When a substitutional Sb impurity at the Mg site in Mg2Cd3STe4 (Cm) (1 in 6) is calculated with SOGGA, the total spin moment ms of the cell is 0.998 μ_B and the max. atomic spin moment ms is 0.254 μ_B.
We ran r2SCAN on Pb substituting for In (site 1 of 8) in In4P3Sb (P1) (1 in 16) (remark: doubtful: the moment doesn't fit the electron count, so bands are partly filled on this k-mesh) and found that its total spin moment ms of the cell is 0.667 μ_B and its max. atomic spin moment ms is 0.114 μ_B.
We ran SOGGA on Na substituting for Sr in SrBi2O4 (C2/m) (1 in 4) and found that its total spin moment ms of the cell is 0.998 μ_B and its max. atomic spin moment ms is 0.304 μ_B.
When a neutral F vacancy in NaSrVF6 (P312) (27-atom cell) is calculated with PBEsol, the total spin moment ms of the cell is 7 μ_B and the max. atomic spin moment ms is 1.924 μ_B.
We ran PBEsol on a substitutional Na impurity at the Ca site (site 2 of 3) in Ca3Gd4O9 (R3) (1 in 6) and found that its total spin moment ms of the cell is 55 μ_B and its max. atomic spin moment ms is 6.848 μ_B.
We ran r2SCAN+D3(BJ) on a substitutional Ti impurity at the Y site in YCu2BiO2Se2 (P4mm) (1 in 4) and found that its total spin moment ms of the cell is 1 μ_B and its max. atomic spin moment ms is 0.691 μ_B.
We ran WC on a substitutional Co impurity at the Cu site (site 2 of 2) in Cu2NiSnO4 (P2/m) (12.5% Co) and found that its total spin moment ms of the cell is 10 μ_B and its max. atomic spin moment ms is 2.009 μ_B.
When neutral antisite Mg on the Zr sublattice in Mg2ZrO4 (Fd-3m) (28-atom cell) is calculated with LDA, the total spin moment ms of the cell is 1.999 μ_B and the max. atomic spin moment ms is 0.308 μ_B.
We ran r2SCAN on a substitutional Re impurity at the Ta site in γ-Ba4Ta2O9 (P6_3/m) (1 in 4) and found that its total spin moment ms of the cell is 2 μ_B.
When a substitutional Pb impurity at the Tl site (site 1 of 2) in Tl6SBr4 (P4/mnc) (1 in 24) is calculated with r2SCAN (remark: doubtful), the total spin moment ms of the cell is 0.499 μ_B and the max. atomic spin moment ms is 0.038 μ_B.
We ran r2SCAN on a substitutional Sb impurity at the Si site in SiWO5 (C2/c) (1 in 4) and found that its total spin moment ms of the cell is 1 μ_B and its max. atomic spin moment ms is 0.106 μ_B.
When Ge substituting for Sb in ScSbO4 (I41md) (1 in 4) is calculated with vdW-DF-cx, the total spin moment ms of the cell is 0.926 μ_B and the max. atomic spin moment ms is 0.225 μ_B.